## surface reaction CH$_3$CN_ads → CH$_2$CN_ads + H_ads on single-crystal Mo(110)
harmonic transition-state theory on RPBE//rev-vdW-DF2 results
lg(k$_{fwd}$/s⁻¹) at 200 °C: 3.3
lg(k$_{fwd}$/s⁻¹) at 300 °C: 5.0
lg(k$_{fwd}$/s⁻¹) at 400 °C: 6.2
log₁₀(k_−1/s⁻¹), reverse step, per site with θ = 1 for each reacting adsorbate, T = 300 °C: 7.9
log₁₀ of the surface reaction probability per collision from the gas phase at 300 °C: 0.0

## surface reaction SiCl$_3$N(CH$_3$)$_2$_ads → N(CH$_3$)$_2$_ads + SiCl$_3$_ads on CoSi$_2$(111), Si termination
harmonic transition-state theory on RPBE//rev-vdW-DF2 results
remark: only an estimate, as no saddle converged; the reactant is unbound in this method, so this means little
lg(k$_{fwd}$/s⁻¹) at 200 °C: -6.3
lg(k$_{fwd}$/s⁻¹) at 300 °C: -3.2
lg(k$_{fwd}$/s⁻¹) at 400 °C: -1.0

## the reaction Ru(CH3C(CH)C(CH2)CH3)* → Ru* + CH3C(CH)C(CH2)CH3* on Ru(10-11)
harmonic transition-state theory on RPBE//rev-vdW-DF2 results
lg(k$_{fwd}$/s⁻¹) at 200 °C: 6.9
lg(k$_{fwd}$/s⁻¹) at 300 °C: 7.9
lg(k$_{fwd}$/s⁻¹) at 400 °C: 8.5
log₁₀(k_−1/s⁻¹), reverse step, per site with θ = 1 for each reacting adsorbate, T = 300 °C: 6.9

## reaction of adsorbed Ta(NH$_2$)Cl$_5$ with adsorbed H to form adsorbed Ta(NH$_2$)Cl$_4$ and HCl on the N-terminated (10$\bar{1}$1) surface of ε-TaN
harmonic transition-state theory on rev-vdW-DF2 results
remark: this method missed its lab check on barriers; only an estimate, as no saddle converged; a reactant or product has no intact minimum
base-10 logarithm of the per-site forward rate constant in s⁻¹ at 200 °C and unit coverages: -23.8
base-10 logarithm of the per-site forward rate constant in s⁻¹ at 300 °C and unit coverages: -17.2
base-10 logarithm of the per-site forward rate constant in s⁻¹ at 400 °C and unit coverages: -12.6